DFT-HSE06 predicts that a titanium–hydrogen defect pair (Ti_Ga–H_i) in beta-Ga2O3 (charge +1, spin 1/2, on the Ga site with 6 O at a mean 2.00 Å, about C1 symmetry, nucleus: Ga with 4 O at 1.83 to 1.86 Å, 3.33 Å from the atom with the most spin) (remark: the sign means little, as η is near 1) has a ⁶⁹Ga nuclear quadrupole coupling eQV_zz/h of -14.7 MHz and an EFG asymmetry (V_xx − V_yy)/V_zz of 0.98. DD-PBE0 on HSE06 geometries predicts that Li on Ga's site next to Mg on Ga's site in wurtzite GaN [P63mc] (charge -1, spin 1, about Cs symmetry, nucleus: Ga with 4 N at 1.95 Å, 5.99 Å from the atom with the most spin) has a ⁶⁹Ga nuclear quadrupole coupling eQV_zz/h of 0.37 MHz and a spin-up minus spin-down electron count in the atom's Voronoi cell of -0.002 electrons. DD-PBE0 on HSE06 geometries predicts that Ga on Al's site next to N on O's site in alpha-Al2O3 [R-3c] (charge 0, spin 1/2, about C1 symmetry, nucleus: Ga with 1 N at 1.89 Å and 5 O at 1.90 to 2.09 Å, part of the defect, 1.89 Å from the atom with the most spin) has a ⁶⁹Ga nuclear quadrupole coupling eQV_zz/h of -24.6 MHz and a spin-up minus spin-down electron count in the atom's Voronoi cell of 0.003 electrons.